We ran AM05 on Pd3In2 (P-3m1) and found that its energy of formation is -0.37 eV per atom. We ran LDA on trigonal Sn2SiSSe5 (P3m1) and found that its energy of formation is -0.33 eV per atom. When orthorhombic YSc3AlN5 (Imm2) is calculated with PBEsol, the energy of formation is -1.77 eV per atom. When tetragonal InPbTe2 (P4/mmm) is calculated with SevenNet-0 (machine-learned potential), the energy of formation is -0.37 eV per atom. When rhombohedral MgMoN2 (R-3m) is calculated with r²SCAN+D3(BJ), the energy of formation is -0.87 eV per atom. We ran PBEsol on rhombohedral Cd3Be2Te5 (R3m) and found that its energy of formation is -0.28 eV per atom. We ran PBEsol on tetragonal Zr2GeP3 (P-4m2) and found that its energy of formation is -0.99 eV per atom. When Sr2ZrAu3Sb4 (P-4m2) is calculated with AM05, the energy of formation is -0.56 eV per atom. When cubic MgNi2O4 (Fd-3m) is calculated with r²SCAN+rVV10 (remark: doubtful: it includes the strain energy of another functional's geometry), the energy of formation is -1.68 eV per atom. When hexagonal Hf3Pd2Al3 (P-62m) is calculated with rev-vdW-DF2 (remark: doubtful: it includes the strain energy of another functional's geometry), the energy of formation is -0.55 eV per atom. When tetragonal FeTlAl (I4mm) is calculated with WC (remark: doubtful: it includes the strain energy of another functional's geometry), the energy of formation is 0.33 eV per atom. When orthorhombic TaMoCo3Al3 (Pmm2) is calculated with r2SCAN (remark: doubtful), the energy of formation is -0.18 eV per atom.